{"compound": "ordered Zr2Ga0.5Al0.5", "space_group": "P4/mcc, #124", "method": "DFT (r2SCAN)", "interband ε2 (3 eV)": 10, "interband ε2 (5 eV)": 8.3}